Calculated properties

We ran r2SCAN with half a core hole on an O atom (neighbours Ga at 1.83 Å (which has 4 O), Zn at 1.98 Å (4 O), Zn at 2.04 Å (5 O), In at 2.63 Å (6 O)) in amorphous InGaZnO4 (cooled at 3 K/ps) (defect-free, quenched sample 8, 1 eV broadening, energy scale calibrated to ZnO's measured peak) (remark: such values missed their lab check; a learned potential made the glass) and found that its O K-edge absorption threshold (taken at a cross-section of 0.25 Mb) is 532.11 eV, its O K-edge XAS centroid (528–548 eV) is 538.78 eV, its energy of the 1st of 2 peaks in the oxygen K-edge X-ray absorption spectrum is 535.4 eV and its O K-edge absorption peak energy (2nd of 2 peaks) is 538.0 eV.
We ran LAK with a full core hole on r2SCAN geometries on an O atom (neighbours Zn at 1.88 Å (which has 4 O), Ga at 1.89 Å (5 O), Zn at 1.99 Å (4 O), Ga at 2.15 Å (5 O)) in non-crystalline In–Ga–Zn oxide with [In]:[Ga]:[Zn] = 1:4:1 (sample 7, generated by quenching, no defect introduced, smeared by 1 eV, energy axis anchored to the peak position measured for ZnO) (remark: such values missed their lab check; a learned potential made the glass) and found that its O K-edge absorption threshold (taken at a cross-section of 0.25 Mb) is 532.38 eV, its O K-edge XAS centroid (528–548 eV) is 539.16 eV, its energy of the 1st of 4 peaks in the oxygen K-edge X-ray absorption spectrum is 533.7 eV, its O K-edge absorption peak energy (2nd of 4 peaks) is 538.1 eV, its hν at O K-edge XAS peak 3 of 4 is 543.3 eV and its O K-edge XAS peak position (4th of 4 peaks) is 547.2 eV.
We ran r2SCAN with a full core hole on an O atom (neighbours In at 2.10 Å (which has 5 O), In at 2.13 Å (6 O), Zn at 2.14 Å (5 O), In at 2.18 Å (5 O)) in amorphous InZnO_x (In/Zn = 5/1) (sample 7, generated by quenching, no defect introduced, smeared by 1 eV, energy axis anchored to the peak position measured for ZnO) (remark: such values missed their lab check; a learned potential made the glass) and found that its O K-edge absorption threshold (taken at a cross-section of 0.25 Mb) is 531.52 eV, its O K-edge XAS centroid (528–548 eV) is 538.75 eV, its energy of the 1st of 4 peaks in the oxygen K-edge X-ray absorption spectrum is 532.9 eV, its O K-edge absorption peak energy (2nd of 4 peaks) is 536.5 eV, its hν at O K-edge XAS peak 3 of 4 is 539.7 eV and its O K-edge XAS peak position (4th of 4 peaks) is 545.2 eV.
When an O atom (neighbours Zn at 1.95 Å (which has 4 O), Zn at 2.00 Å (4 O), Zn at 2.02 Å (4 O), In at 2.13 Å (5 O)) in amorphous InZnO_x (In/Zn = 1/1) (sample 7, generated by quenching, no defect introduced, smeared by 1 eV, energy axis anchored to the peak position measured for ZnO) is calculated with r2SCAN with half a core hole (remark: such values missed their lab check; a learned potential made the glass), the O K-edge absorption threshold (taken at a cross-section of 0.25 Mb) is 531.91 eV, the O K-edge XAS centroid (528–548 eV) is 538.86 eV, the energy of the 1st of 4 peaks in the oxygen K-edge X-ray absorption spectrum is 534.3 eV, the O K-edge absorption peak energy (2nd of 4 peaks) is 536.3 eV, the hν at O K-edge XAS peak 3 of 4 is 538.3 eV and the O K-edge XAS peak position (4th of 4 peaks) is 543.8 eV.